First-principles data

C₂H₆ on the hydroxylated (1̄11) facet of monoclinic-phase HfO₂ bearing both terminal (2.3 nm⁻²) and bridging (2.3 nm⁻²) OH, molecular adsorption, coverage 0.76 nm⁻² by rev-vdW-DF2//r2SCAN+rVV10 (remark: not checked against measurements) → binding energy to the surface (negative if bound) -0.28 eV
acetic acid adsorbed on Si(100)-(2×1), with one F on each dimer atom, molecular adsorption, coverage 0.85 nm⁻² by rev-vdW-DF2//r2SCAN+rVV10 (remark: not checked against measurements; at best metastable, as a reacted form is lower in r2SCAN+rVV10) → binding energy to the surface (negative if bound) -0.67 eV
adsorbed AlH₂(N(CH₃)₂) on Mo(110) by optB88-vdW//rev-vdW-DF2 (remark: the same calculation in rev-vdW-DF2 missed its lab check) → ΔE_ads (negative for stable adsorption) -3.07 eV, ΔE_form (ref. Al(s), CH₄(g), NH₃(g), H₂(g)) -0.92 eV
GeH₄/a-SiO₂ (dried surface, strained exposed Si, 1.4 free OH nm⁻²), molecular adsorption, coverage 0.69 nm⁻² by ωB97M-V//r2SCAN+rVV10 (remark: the same calculation in r2SCAN+rVV10 missed its lab check; one small patch, and a learned potential made the glass; the surface is metastable, as it has a lower form) → binding energy to the surface (negative if bound) -0.34 eV
H₂* on the Ni-terminated δ-Ni₂Si(100) surface (axes b < a < c) by rev-vdW-DF2 (remark: this method missed its lab check) → ΔE_ads (negative for stable adsorption) -0.58 eV
SiMe3(NEt2) adsorbed on 4H-SiC(0001), with one OH on each top Si atom, molecular adsorption, coverage 1.02 nm⁻² by rev-vdW-DF2//r2SCAN+rVV10 (remark: not checked against measurements; an idealized termination) → binding energy to the surface (negative if bound) -0.51 eV
atomic N adsorbed on fluorinated β-Ga2O3(010), with 2.9 terminal F and 8.7 bridging F per nm², coverage of 0.73 × 10¹⁴ cm⁻² by RPBE-D3//r2SCAN+rVV10 (remark: not checked against measurements; the surface is metastable, as it has a lower form; a bond of the surface opens) → binding energy to the surface (negative if bound) -1.34 eV, adsorption energy referenced to half a gas-phase N₂ molecule 3.72 eV
AlCl3 adsorbed on Ge(100)-(2×1), with one H on each dimer atom, coverage 0.78 per nm², intact by r2SCAN+rVV10 (remark: not checked against measurements; counts from the monomer, though the vapour can be largely dimers) → binding energy to the surface (negative if bound) -0.87 eV
AlH(CH₃)F on the Al-terminated (100) surface of RuAl by optB88-vdW//rev-vdW-DF2 (remark: the same calculation in rev-vdW-DF2 missed its lab check) → ΔE_ads (negative for stable adsorption) -2.37 eV, ΔE_form (ref. Al(s), CH₄(g), HF(g), H₂(g)) -2.89 eV
HCl adsorbed at the bare (110) facet of NiAl, molecular adsorption, coverage 1.08 nm⁻² by rev-vdW-DF2 (remark: the same calculation in r2SCAN+rVV10 missed its lab check) → binding energy to the surface (negative if bound) -0.23 eV
SnH4 adsorbed on hydroxylated α-Al2O3(0001), with 15.3 bridging OH per nm², coverage 0.73 per nm², intact by r2SCAN+rVV10 (remark: not checked against measurements) → binding energy to the surface (negative if bound) -0.39 eV
atomic O adsorbed on fluorinated bixbyite In2O3(111), with 10.1 F per nm², coverage of 0.56 × 10¹⁴ cm⁻² by HSE06-D3//r2SCAN+rVV10 (remark: not checked against measurements; one of several forms of this termination; a bond of the surface opens) → binding energy to the surface (negative if bound) -1.55 eV, adsorption energy referenced to half a gas-phase O₂ molecule 1.16 eV